YTeF [C2/m, monoclinic]; r²SCAN; maximum zone-centre vibrational frequency of the computational cell 413.5 cm-1
ordered CdTe0.25Se0.75 [P-43m, cubic]; r²SCAN; maximum zone-centre vibrational frequency of the computational cell 174.5 cm-1; enthalpy of mixing ΔH_mix from the F-43m end members CdTe and CdSe 11.37 meV atom⁻¹
H8N2IBr [P4mm, tetragonal]; DFT-LDA; maximum zone-centre vibrational frequency of the computational cell 3047 cm-1; enthalpy of mixing ΔH_mix from the P4/nmm end members H4NI and H4NBr 4.991 meV atom⁻¹
ScHfRu2 [Immm, orthorhombic]; PET-OMat-S (machine-learned potential); maximum zone-centre vibrational frequency of the computational cell 263.1 cm-1
cubic Sr2Si [Fm-3m]; GGA-PBEsol; maximum zone-centre vibrational frequency of the computational cell 216.1 cm-1
InHF2 [C2/m, monoclinic]; r²SCAN; maximum zone-centre vibrational frequency of the computational cell 1216 cm-1
MgVO2 [C2/m, monoclinic], +2% uniaxial strain along [100], other dimensions held; r²SCAN; maximum zone-centre vibrational frequency of the computational cell 558.6 cm-1; maximum local spin moment 2.306 μ_B; E(ε) − E(0) 3.581 meV atom⁻¹; uniaxial tensile stress (negative in compression) 5.851 GPa
Y2SbSe [C2/m, monoclinic]; PET-OMat-S (machine-learned potential); maximum zone-centre vibrational frequency of the computational cell 181.2 cm-1